Simulation summary

r2SCAN run on low-density amorphous InGaZnO₄ (4.75 g/cm³), Zn atom (neighbours O at 1.91, 1.92 and 1.95 Å; H at 1.77 Å; nearest metal Zn at 2.90 Å; 1.69 Å from the defect) at an O vacancy holding one H (charge -1; as H on metal; the missing O was bonded to 1 In and 3 Zn; nearest metals Zn at 1.7 Å, In at 2.0 Å, Zn at 2.3 Å, Zn at 3.1 Å and Zn at 3.2 Å) (remark: such values missed their lab check; a learned potential made the glass; it may ionize in a larger cell; metals trap two of the electrons, and in HSE06 such forms are almost never as stable as charge +1) finished: ⁶⁷Zn quadrupole coupling constant (C_Q) = 22.0 MHz, EFG tensor asymmetry = 0.37